{"formula": "Ti(CH₂)(CH₃)/C54-TiSi₂(111) (Si-terminated)", "xc": "rev-vdW-DF2", "net Bader charge of the adsorbate [e]": -0.65, "work function change upon adsorption at one adsorbate per 1.36 nm² [eV]": -0.64, "highest unscaled harmonic adsorbate frequency ω_max [cm⁻¹]": 3007}
{"formula": "chlorinated monoclinic HfO2(-111), with 2.3 terminal Cl and 6.9 bridging Cl per nm²", "case": "one impact of a neutral 25 eV Ar atom, incident along the normal, aimed at a point 0.1 Å from the highest atom, which is Cl, on a line that passes 0.07 Å from Cl 2.1 Å above the top and 0.70 Å from Hf 0.2 Å below the top, slab at 0 K, depths below the host's highest atom, negative above it", "xc": "r²SCAN molecular dynamics", "remark": "one trajectory, not a mean", "potential energy gain after 1.2 fs [eV]": 0.00, "potential energy gain after 7.1 fs [eV]": 0.10, "potential energy gain after 13.1 fs [eV]": 1.27, "potential energy gain after 19.4 fs [eV]": 7.65, "potential energy gain after 24.4 fs [eV]": 12.82, "potential energy gain after 39.8 fs [eV]": 8.97}
{"formula": "Ta–N bond scission by H₃PO₄(aq) in the TaO(OH)₂-NHTaO(OH)₂ cluster model of an oxidized Ta nitride surface", "case": "3 further explicit waters, etchant at 1 mol/L, a path on which the metal first binds the new group", "xc": "LC-ωPBE-D3(BJ)/SMD//B3LYP-D4", "remark": "this method missed its lab check; includes the metal's uptake of water; the metal may hold too few waters; forms with a further bridge, which can be much lower, were left out", "G(reactant complex) − G(separated reactants) at 25 °C [kJ/mol]": -103.1, "ΔG‡(TS1) vs. separated reactants (Ta–O formation, 25 °C) [kJ/mol]": -85.4, "Gibbs free energy change from the separated reactants to the bond-intact intermediate bearing a new non-water ligand on the metal center at 25 °C [kJ/mol]": -137.9, "G_rel(TS2) at 25 °C (Ta–N bond rupture, isolated reactants = 0) [kJ/mol]": -92.1, "G(product complex) − G(separated reactants) at 25 °C [kJ/mol]": -178.4}
{"formula": "tetragonal LaI₂", "sg": "I4/mmm, No. 139", "case": "r2SCAN structure", "xc": "PBEsol + Boltzmann transport with a constant relaxation time", "remark": "the same calculation in r2SCAN missed its lab check on Hall coefficients for a constant mean free path; without dispersion, so weakly bound layers or chains may lie too far apart; the mean Hall coefficient's sign depends on the scattering that is assumed; so anisotropic that a polycrystal's value can lie far from the mean; numerically unsure, as it hardly conducts in one direction", "ordinary Hall coefficient for B ∥ a and ωcτ ≪ 1 at 295 K (RH < 0 for electrons) [×10⁻¹⁰ m³/C]": -5.05, "RH (ordinary, B → 0, B ∥ c, T = 295 K, negative if electron-like) [×10⁻¹⁰ m³/C]": 6.17, "directionally averaged low-field Hall coefficient R0 at T = 295 K [×10⁻¹⁰ m³/C]": -1.31}
{"formula": "a-InGaZnO₄ cooled at a rate of 270 × 10¹² K/s", "case": "Zn atom (neighbours O at 1.98, 2.07, 2.12 and 2.17 Å; H at 1.73 Å; nearest metal Zn at 2.78 Å; 1.73 Å from the defect) at interstitial H (charge -1; as H on metal; nearest metals Zn at 1.7 Å, In at 1.9 Å, Zn at 2.6 Å, Ga at 2.8 Å and Ga at 3.0 Å)", "xc": "r²SCAN ΔSCF", "remark": "not checked against measurements; a learned potential made the glass; usually not the lowest form at this charge; without the cell's charged background, about 0.2 eV higher per unit of positive charge", "Zn 2p core-level shift (CLS) from the mean Zn binding energy in the pristine film [eV]": 0.19}
{"formula": "ZrO₂ in the monoclinic P21/c phase, La substituting on 6.25% of cation sites and H on 3.12% of anion sites", "case": "stress-free, one quasi-random Zr30La2O62H2 cell", "xc": "r²SCAN+rVV10", "mean atomic charge of La from Bader analysis [e]": 2.12, "mean atomic charge of Zr from Bader analysis [e]": 2.67, "mean atomic charge of O from Bader analysis [e]": -1.34, "mean atomic charge of H from Bader analysis [e]": -0.62}
{"formula": "wurtzite AlN with Sr on 8.33% of the cation sites and Ti on 8.33% of the cation sites", "case": "stress-free, one quasi-random Al40Sr4Ti4N48 cell", "xc": "r2SCAN", "ε11^S (static, ⊥ c)": 9.42, "εzz (static, z ∥ c) at constant strain": 12.09}
{"formula": "interstitial O atom in the vicinity of the a-Al₂O₃/a-InGa₃Zn₂O₈ interface", "case": "6.4 Å into the amorphous InGa3Zn2O8 from interface 2, bonded to 1 O at charge +2, bonded to 1 Ga + 2 In + 1 Zn at charge -2", "xc": "HSE06", "remark": "one site in one model; the defect moves or rebonds away from this site; this method missed its lab check", "17O isotropic hyperfine interaction at the main spin-bearing atom, charge state -1 [MHz]": -51.6}
{"formula": "hexagonal La2O3", "sg": "P-3m1", "case": "F on O's site, charge 0, spin 1/2, on the O site with 6 La at a mean 2.73 Å, about C3v symmetry, nucleus: La with 7 O at 2.33 to 2.75 Å, 3.86 Å from the atom with the most spin, mean of 3 alike", "xc": "DD-PBE0 on HSE06 geometries", "remark": "hardly checked against measurements for such a metal; this charge is never the stable one; the defect's images may have set the spin's place; the orbital term is left out, and may be large; the isotropic part lacks core polarization", "¹³⁹La Fermi contact hyperfine coupling [MHz]": 15.5, "anisotropic ¹³⁹La hyperfine coupling constant b (A∥ = a + 2b) [MHz]": 0.32}
{"formula": "clean (110) surface of NiAl", "case": "O atom (bonded to H and C, and to Al of the surface) of intact adsorbed EtOH, coverage 1.08 per nm²", "xc": "PBEsol ΔSCF on r²SCAN+rVV10 geometries", "remark": "its lab check passed, but had no case like this", "BE(O 1s) relative to the Fermi edge with single-line experimental calibration [eV]": 533.89}
{"formula": "β-Si₃N₄", "case": "interstitial oxygen neighboring interstitial oxygen, charge 0, C1 symmetry, local vibrational mode: the 2nd highest of 2 found about its light atoms, in a phonon gap", "xc": "r2SCAN", "remark": "further local modes may be missing; may lie within the host's longitudinal optical band", "KE(defect N)/KE(mode)": 0.32, "fraction of the mode's kinetic energy on a Si atom 1.58 Å from the defect's O atom": 0.22, "modal KE fraction (N neighbor, 1.24 Å from defect N)": 0.21, "angle between the c axis and the displacement of the defect N atom [deg]": 76}
{"formula": "free pair of neutral chromium and nickel atoms", "case": "lowest electronic state found, relative to the separate atoms", "xc": "scalar-relativistic PBE0", "remark": "not checked against measurements", "interaction energy at a separation of 0.25 Å [eV]": 7341.5, "interaction energy at a separation of 0.3 Å [eV]": 4722.4, "interaction energy at a separation of 0.35 Å [eV]": 3208.4, "interaction energy at a separation of 0.4 Å [eV]": 2279.1, "interaction energy at a separation of 0.45 Å [eV]": 1603.3, "interaction energy at a separation of 0.5 Å [eV]": 1117.2}
{"formula": "amorphous In-Ga-Zn oxide (In:Ga:Zn = 1:1:4)", "case": "Zn atom (bonded to 4 O at 1.96 to 2.01 Å), defect-free, quenched sample 2", "xc": "r2SCAN", "remark": "such values missed their lab check; a learned potential made the glass; the sign means little, as η is near 1", "⁶⁷Zn quadrupole coupling constant (C_Q) [MHz]": 12.8, "asymmetry parameter η of the electric field gradient tensor": 0.94}
{"formula": "free pair of neutral magnesium and indium atoms", "case": "lowest electronic state found, classical scattering by the repulsive part of the potential, by centre-of-mass energy", "xc": "scalar-relativistic LDA", "remark": "not checked against measurements", "elastic momentum-transfer cross section Qm at 100 eV [Å²]": 3.68, "elastic momentum-transfer cross section Qm at 300 eV [Å²]": 2.23, "elastic momentum-transfer cross section Qm at 1000 eV [Å²]": 1.10, "elastic momentum-transfer cross section Qm at 3000 eV [Å²]": 0.522}
{"formula": "Ir(CH₂CHCCH₂) adsorbed on the Ir (211) facet", "xc": "r²SCAN+rVV10//rev-vdW-DF2", "remark": "the same calculation in rev-vdW-DF2 missed its lab check", "formation energy relative to Ir(s), CH₄(g) and H₂(g) [eV]": 3.02}
{"formula": "CH₃N(CH₃)CH₂CH(CH₂)O adsorbed on Al-terminated theta-CuAl₂(001)", "xc": "r²SCAN+rVV10//rev-vdW-DF2", "remark": "the same calculation in rev-vdW-DF2 missed its lab check; the surface itself rearranges", "formation energy w.r.t. CH₄(g) + H₂O(g) + NH₃(g) + H₂(g) [eV]": 2.78}
{"formula": "N-adatom 2×2 surface of GaN(0001), covered with H", "case": "reaction H* + H* → H2(g) (recombinative desorption) at an adatom and the nearest rest atom (N-H and Ga-H), 1.05 nm² cell", "xc": "r²SCAN+rVV10", "remark": "this method missed its lab check on barriers", "reaction barrier [eV]": 3.11, "backward barrier from the adsorbed products [eV]": 0.24}
{"formula": "bare Rh(111)", "case": "Al atom (bonded to O and 2 C, and to 2 Rh of the surface) of intact adsorbed AlMe2(OiPr), coverage 1.01 per nm²", "xc": "RPBE ΔSCF on r²SCAN+rVV10 geometries", "remark": "its lab check passed, but had no case like this; partly dissociated, with a bond stretched by over 18%; its calibration, in a metal, may not carry over; at best metastable, as a reacted form is lower", "BE(Al 2p3/2) relative to the Fermi edge with single-line experimental calibration [eV]": 72.81}
{"formula": "aqueous cleavage of the Si-O bond of Si(CH3)3-OSi(OH)3 (a cluster model of a silylated oxide or low-k film) by water (helped by ethylenediamine)", "case": "3 further explicit waters, etchant at 1 mol/L, associative path", "xc": "r²SCAN-D4/SMD//B3LYP-D4", "remark": "this method missed its lab check; the change with temperature is unreliable", "log10 k (Eyring, per bond, k in s⁻¹, 80 °C, 1 M etchant)": -1.2}
{"formula": "layer of H adatoms on the (110) surface of CoAl with mixed Al-Co termination", "case": "0.91 nm² cell", "xc": "rev-vdW-DF2", "remark": "not checked against measurements", "mean formation energy per adsorbate at 17.6 per nm², against H₂(g) [eV]": -0.45, "mean formation energy per adsorbate at 19.7 per nm², against H₂(g) [eV]": -0.38, "mean formation energy per adsorbate at 21.9 per nm², against H₂(g) [eV]": -0.29, "mean formation energy per adsorbate at 23.0 per nm², against H₂(g) [eV]": -0.24}
{"formula": "borophosphosilicate glass (BPSG) with 3 B and 2 P atoms per 14 Si atoms (Si₂₈B₆P₄O₇₅ cell)", "case": "one CO2 molecule, at one cell's bottleneck, in a ring of 6 Si, 2 B and 8 O atoms, centred 2.46 Å from the nearest atom of the undisturbed glass, closest contact O to O 2.51 Å, at the transition state", "xc": "r²SCAN+rVV10", "remark": "the glass is a bond-switching model", "ω_harm of the guest (7th highest mode, fixed host) [cm⁻¹]": 210, "ω_harm of the guest (8th highest mode, fixed host) [cm⁻¹]": 150}
{"formula": "substitutional nitrogen impurity (N_O) in an amorphous oxide of In and Zn in the atomic ratio 2:1", "case": "at an O site originally bonded to In at 2.13 Å, In at 2.17 Å, In at 2.18 Å, In at 2.24 Å", "xc": "r2SCAN", "remark": "a learned potential made the glass; not checked against measurements, and a related check on crystals missed; a single hole may be bound too weakly; one site in one model", "trap depth Ec − Et (+1/0) [eV]": -0.12, "trap level Et − Ev (+1/0) [eV]": 0.84}
{"formula": "freestanding (100)-oriented film of θ-phase Al₂O₃ (C2/m, 6 cation layers thick)", "case": "indexed on a 11.8 × 2.9 × 5.6 Å cell, 2×1 cell, with 2 H2O taken up on each face per 33 Å² cell", "xc": "one-shot HSE06 on r²SCAN+rVV10 orbitals and geometries", "remark": "the same calculation in r2SCAN+rVV10 missed its lab check", "surface energy (mean of both faces, relative to the crystal and free H2O at 0 K) [J/m2]": 0.09, "mean H₂O uptake energy per molecule, relative to the adsorbate-free film (negative if downhill) [eV]": -0.595}
{"formula": "wurtzite AlN with Er on 4.17% of the cation sites", "case": "stress-free, one quasi-random Al46Er2N48 cell, single domain", "xc": "LDA", "remark": "not checked against measurements", "elastic constant C11 [GPa]": 373, "elastic constant C12 [GPa]": 143, "elastic constant C13 [GPa]": 118, "elastic constant C33 [GPa]": 343, "elastic constant C44 [GPa]": 109}
{"formula": "2-atom Rh cluster on bare bixbyite In2O3(111)", "case": "lowest form found, including any reaction with the surface", "xc": "HSE06+D3(BJ)//r²SCAN+rVV10", "remark": "the same calculation in r2SCAN+rVV10 missed its lab check; it reacts with the surface, and a lower structure may well be missing", "energy gain per atom on clustering of isolated adatoms (positive if clustering is favorable) [eV]": 0.54, "Eb/n relative to isolated gas-phase atoms (positive = bound) [eV]": 2.96}
{"formula": "MoSi2", "sg": "I4/mmm", "case": "off-center S on Mo's site", "xc": "r²SCAN + defect scattering theory", "remark": "not checked against measurements; only the initial slope, as a whole at.% may add far less", "isotropic average of the dilute-limit defect resistivity per at.% [μΩ cm per at.%]": 171, "specific residual resistivity along the a axis (dilute limit) [μΩ cm per at.%]": 210, "specific residual resistivity along the c axis (dilute limit) [μΩ cm per at.%]": 93.0}
{"formula": "rutile-type TiO₂ with 1 Sn substituted for Ti per 8 formula units", "case": "(110) film clamped to the lattice of RuO2, space group Cm, the ideal rutile cell's axes a ≤ b, single domain at 0 K and fixed strain", "xc": "PBEsol", "remark": "the same calculation in r2SCAN+rVV10 missed its lab check; functionals disagree on whether it's polar; seems to include a switch that may be irreversible; the cell is polar, so this may be a frozen ferroelectric's response; r2SCAN+rVV10 missed a lab check of how strain shifts anatase's soft mode; undoped rutile TiO2 comes out much too soft", "induced out-of-plane polarisation at a field of 1 MV/cm, in the softer sense [μC/cm2]": 19.33, "dielectric energy storage density under 1 MV/cm perpendicular to the film for the softer field sign [J/cm³]": 6.60}
{"formula": "NFCl + Cl⁻ channel of DEA to gaseous NFCl₂", "xc": "r²SCAN-D4//ωB97X-D3(BJ)", "remark": "not checked against measurements", "thermodynamic energy threshold E_thr at 0 K [eV]": -2.17}
{"formula": "an isolated pair of neutral Br and Rb atoms", "case": "lowest electronic state found, head-on collision, by centre-of-mass energy", "xc": "scalar-relativistic LDA", "remark": "not checked against measurements", "distance of closest approach at 1 eV [Å]": 2.027, "distance of closest approach at 3 eV [Å]": 1.940, "distance of closest approach at 10 eV [Å]": 1.746, "distance of closest approach at 30 eV [Å]": 1.468, "distance of closest approach at 100 eV [Å]": 1.142, "distance of closest approach at 300 eV [Å]": 0.865}
{"formula": "fluorinated hexagonal wurtzite (P6_3mc) ZnO(101̄0) with 11.9 F/nm²", "case": "ligand transfer F* + AlH(CH3)2 → H* + AlF(CH3)2, which hands H to a top Zn atom (originally bonded to 4 F and 1 O), 1.34 nm² cell", "xc": "transition-state theory on RPBE//r²SCAN+rVV10", "remark": "r2SCAN+rVV10 missed its lab check on barriers; a lower path may exist; the products lie above the transition state; the surface is metastable, as it has a lower form", "base-10 logarithm of the forward rate constant in s⁻¹ at 150 °C, with the adsorbed state as the initial state": 9.4, "base-10 logarithm of the forward rate constant in s⁻¹ at 250 °C, with the adsorbed state as the initial state": 10.2, "base-10 logarithm of the forward rate constant in s⁻¹ at 350 °C, with the adsorbed state as the initial state": 10.7}
{"formula": "gas-phase reaction Si2H6 + NH3 → SiH3(NH2) + SiH4", "xc": "PBE0-D3(BJ)", "remark": "not checked against measurements", "ΔH(298 K) of reaction [kJ/mol]": -30.1, "ΔrS(298 K, 1 bar) [J/(mol K)]": 3}
{"formula": "HCHO adsorbed on Ru(10-11)", "xc": "RPBE//rev-vdW-DF2", "remark": "the same calculation in rev-vdW-DF2 missed its lab check", "ΔE_ads (negative for stable adsorption) [eV]": -1.05, "formation energy w.r.t. CH₄(g) + H₂O(g) + H₂(g) [eV]": 1.32}